the reaction HCOOH* → COOH* + H* on Mo(110) precovered with 5.3 I per nm², 1.12 nm² cell; harmonic transition-state theory on RPBE//rev-vdW-DF2 (remark: the barrier may be too high, as the path starts above the reactants' lowest state; the layer rearranges into a higher form than its reference, and a lower one may exist; any barrier to entering the layer is left out); log10 of the probability of reaction per impinging gas molecule at 300 °C, provided the layer does not block it -10.2